At the PBEsol ΔSCF on r2SCAN+rVV10 geometries level, a surface Hf atom (bonded to 6 O, and to Cl of the adsorbate; 2.0 Å below the adsorbate-free surface's top heavy atom) beside intact adsorbed HfCl4 on hydroxylated monoclinic HfO2(-111), with 2.3 terminal OH, 2.3 bridging OH and 2.3 H2O per nm² (coverage 0.76 per nm²) (remark: its lab check passed, but had no case like this; its calibration, in a metal, may not carry over; a bond of the surface opens; less sure for a transition metal in a compound) shows a Hf 4f7/2 binding energy (referenced to the vacuum level of the adsorbate-free surface, calibrated to one measured line) of 20.81 eV.